| Crystal | Space group | System | Method | Result |
|---|---|---|---|---|
| Ce2CN2O2 | P-3m1 | - | mTASK | calculated band-gap energy 0.24 eV |
| Al3AsS3 | Cm | - | DFT (PBEsol) | lowest Γ-point phonon frequency excluding acoustic modes (imaginary reported as negative) 68.50 cm⁻¹; strong-absorption onset (α = 10 μm⁻¹) 3.367 eV; R at 589 nm 22.57 %; index of refraction n for 589 nm light 2.810; extinction coefficient k at 589 nm 0.029; index of refraction n for 193 nm light 2.040 |
| CrFe2Ni9 | P4/mmm | - | optB88-vdW | mean density of states in a window of roughly ±0.4 eV centred on EF 1.018 states/eV per atom; spin polarization near the Fermi level -11.08 %; highest spin magnetic moment among all atomic sites 2.826 μ_B |
| BaMgCdGa2 | F222 | cell parameters taken from BaMgZnGa2 | r2SCAN meta-GGA | average nearest-neighbor distance 2.803 angstrom; ⟨dNN⟩ (Cd site, 4-fold coordination) 2.771 angstrom |
| Sr2NiO2ClI | I4mm | - | DFT (PBEsol) | average volume per atom 19.9 Å^3/atom |
| Cr5Cu | P4/mmm | - | HSE06 hybrid DFT | calculated band-gap energy 0.00 eV |
| NbRuN | P4/nmm | - | DFT (PBEsol) | c33 451.5 GPa; c44 141.0 GPa; νH 0.285; longitudinal wave speed cL in a polycrystal 7.249 km s⁻¹; vt (polycrystal) 3.976 km s⁻¹; θD from the mean sound velocity 580.3 K |
| C10H8Cl2CuI2N2 | P-1 | - | optB88-vdW | total magnetic moment per atom 0.04 μB/atom |